HSE06 predicts that Tl2PdHgI6 (space group C2/m) has a theoretical lowest direct bandgap of 2.164 eV. r2SCAN+D4 predicts that MgBe2SeS2 (space group Cc) (+2.4% strain along [001], no Poisson relaxation) has a strain energy per atom of 4.145 meV per atom and a uniaxial tensile stress (negative in compression) of 3.115 GPa. MACE-MPA-0 (machine-learned potential) gives Pd4Al3Ga (space group Im-3m) a bulk modulus of 145 GPa. HSE06 gives BaSrCu2Ga2 (space group P-3m1) an enthalpy of formation of -0.22 eV per atom. HISS+SOC predicts that AgAl (space group Cmcm) (using the AgSn cell parameters) (remark: doubtful: it relaxed to a cell whose proportions differ from the given one's by over 8%) has a theoretical band-gap energy of 0.00 eV. r2SCAN gives Mg2Hg4Se5Te (space group P3m1) a theoretical density of 6.441 g cm⁻³, a mean NN distance of 2.653 Å, a lattice parameter a of 4.373 Å, a c-axis length of 21.39 Å and a Hg-site bond length averaged over the 4 nearest neighbours of 2.699 Å. r2SCAN+D3(BJ) predicts that lithium indate (LiInO2) (space group I-42d) has a directionally averaged hole effective mass (harmonic mean) of 0.916 m₀. rVV10 gives cubic germanium(II) telluride a max. Γ phonon freq. (computed cell) of 77.37 1/cm. r2SCAN gives In5GaS8 (space group I-4) (at 2 GPa) a N(E) within ~0.4 eV of EF of 0.232 states/eV per atom. MS2 gives BeCuF4 (space group P21/c) a largest on-site spin moment of 0.798 μB. PBEsol predicts that YCuP2 (space group I-4m2) has a lowest Γ-point phonon frequency excluding acoustic modes (imaginary reported as negative) of 52.20 1/cm. HISS+SOC gives NaBiHf2O6 (space group Imm2) (-2% uniaxial strain along [001]) a mean atomic volume of 13.0 Å^3/atom. r2SCAN gives MgIn2SnAs4 (space group I-42m) (+1.5% biaxial strain in the (001) plane, other dimensions held) (remark: without LO-TO splitting) a maximum zone-center phonon frequency (no LO-TO splitting) of 274 1/cm. r2SCAN gives Cs3Bi3Se5S (space group Cm) (remark: doubtful) a directionally averaged hole effective mass (harmonic mean) of 1.554 m₀. HSE06 gives TiTa3C2P2 (space group P3m1) a bulk modulus of 248 GPa. r2SCAN gives dititanium carbide (Ti2C) (space group R-3m) a theoretical density of 4.521 g cm⁻³, a mean NN distance of 2.109 Å, a lattice parameter a of 3.078 Å, a c-axis length of 14.47 Å and a shortest Ti–X distance (X any atom) of 2.109 Å.